| formula | space group | system | method | remark | shortest distance between two atoms [Å] |
|---|---|---|---|---|---|
| monoclinic HgZn2Te3 | Cc, No. 9 | - | HSE06 hybrid DFT | - | 2.656 |
| In6PSb5 | C2/m | - | r2SCAN meta-GGA | - | 2.796 |
| monoclinic NiVO4 | C2/c, No. 15 | - | r2SCAN meta-GGA | - | 1.658 |
| monoclinic SnAsTe3 | P21/m, No. 11 | - | DFT (PBEsol) | - | 2.707 |
| monoclinic Mg2CdO3 | Cc, No. 9 | - | HSE06 hybrid DFT | - | 1.960 |
| SrCoTeO5 | C2/c | - | HSE06 hybrid DFT | - | 1.895 |
| Ir8Rh2Co | C2/m | - | r2SCAN meta-GGA | - | 2.658 |
| CoSi | P21/c | - | r2SCAN meta-GGA | - | 2.281 |
| monoclinic Al5As3Sb2 | Cm, No. 8 | - | HSE06 hybrid DFT | - | 2.461 |
| Ti2Nb2CN3 | C2/m | - | r2SCAN meta-GGA | - | 2.076 |
| monoclinic Ge6SiC | Cm, No. 8 | - | r2SCAN meta-GGA | - | 2.020 |
| monoclinic Ti2Mo3 | C2/m, No. 12 | - | r2SCAN meta-GGA | - | 2.664 |
| B2 BeCu(110) slab | - | film thickness 20.7 Å | r2SCAN meta-GGA | doubtful | 2.269 |
| monoclinic Sc2GaAlN4 | C2/m, No. 12 | - | HSE06 hybrid DFT | - | 2.092 |
| monoclinic PdAuAg | C2, No. 5 | - | r2SCAN meta-GGA | - | 2.836 |
| Au6In3Sb2 | P21/c | - | r2SCAN meta-GGA | - | 2.725 |
| monoclinic SrRuPb2O6 | P21/c, No. 14 | - | DFT (PBEsol) | - | 1.929 |
| Au3Ag6In2 | C2/m | - | r2SCAN meta-GGA | - | 2.850 |
| monoclinic La6PS5 | C2/m, No. 12 | - | r2SCAN meta-GGA | - | 2.932 |
| PdAuSn6Sb2 | C2 | - | r2SCAN meta-GGA | - | 2.743 |
| Ba2AlSiP | P21/m | - | HSE06 hybrid DFT | - | 2.289 |
| monoclinic Pd5S2 | C2/c, No. 15 | - | r2SCAN meta-GGA | - | 2.326 |
| Y2RhSi2 | C2/m | - | r2SCAN meta-GGA | - | 2.434 |
| monoclinic K2BeO2 | P21/c, No. 14 | - | DFT (PBEsol) | - | 1.496 |